| crystal | system | method | remark | free-surface segregation energy from a substitutional site in bulk Mo (negative if bound) (solute at its most stable site on either fracture surface) [eV] |
|---|---|---|---|---|
| Al-doped Σ19 (116)[1-10] symmetric tilt grain boundary in bcc Mo | one impurity atom per 0.61 nm² | r2SCAN meta-GGA | not checked against measurements | -1.25 |